Calculated properties

rMGGAC predicts that Rb2AcYS4 (P2/m) has a computed E_gap of 3.2 eV.

mBJ gives 3R-copper aluminum oxide (-3% biaxial (11-20) strain at constant perpendicular cell length) a computed min. direct gap of 3.152 eV.

GGA-PBEsol predicts that Cr2Pt (Fd-3m) has a Poisson's ratio (Voigt–Reuss–Hill average) of 0.366, a polycrystalline longitudinal sound velocity of 5.370 km s⁻¹, a transverse elastic wave velocity in the polycrystal of 2.466 km s⁻¹ and a θD from elastic constants of 357.8 K.

HISS predicts that InSbS (P21/m) has a computed min. direct gap of 2.086 eV.